Crystal  Case  Theory  Remark  Dielectric constant along b between fields of ±1 MV/cm  Induced polarization ΔP<sub>b</sub> at 1 MV/cm (E ∥ b, polarity with the weaker response) [μC cm⁻²]  Energy stored per unit volume in a 1 MV/cm field along the stiffer of the ±b directions [J/cm³]  Change in polarization on applying 1 MV/cm along the softer of the ±b directions [μC cm⁻²]  Energy storage density at 1 MV/cm along b, in the softer direction [J/cm³]
P/N co-substituted anatase TiO<sub>2</sub> with 1 P on the Ti sublattice and 1 N on the O sublattice per 16 f.u.  lowest arrangement found, stress-free, space group P1, the ideal anatase cell's axes a ≤ b, single domain at 0 K and fixed strain  DFT (PBEsol)  the same calculation in r2SCAN+rVV10 missed its lab check; the cell is polar, so this may be a frozen ferroelectric's response  54.9  4.69  2.31  4.85  2.42